Simulation summary

Crystal & Case & Functional & Remark & Result \\
\hline
a free-standing (-111) film of 8 cation layers cut from monoclinic (P21/c) Hf0.5Zr0.5O2 & Hf and Zr in alternate planes, bare & r²SCAN+rVV10 & not checked against measurements & ⟨q_Bader⟩ of cations in cation layer 7 (numbered from the higher-E_vac side) 2.67 e; ⟨q_Bader⟩ of cations in cation layer 8 (numbered from the higher-E_vac side) 2.63 e \\
a free-standing (101) film of 8 cation layers cut from polar orthorhombic (Pca21) HfO2 & polar axis c, with 1 H2O taken up on each face per 36 Å² cell & r²SCAN+rVV10 & not checked against measurements; it may have no barrier to the lower form; only metastable & average cation Bader charge in cation layer 7 (counted from the positive polar surface) 2.65 e; average cation Bader charge in cation layer 8 (counted from the positive polar surface) 2.63 e \\
unsupported (011) nanosheet comprising 8 cationic layers of orthorhombic Pca21-ZrO2 & polar axis: c, substitution: 3 O → 2 N, substitutions per face per cell: 1, cell area: 38 Å² & r²SCAN+rVV10 & not checked against measurements; it may have no barrier to the lower form; only metastable & average cation Bader charge in cation layer 7 (counted from the positive polar surface) 2.57 e; average cation Bader charge in cation layer 8 (counted from the positive polar surface) 2.53 e \\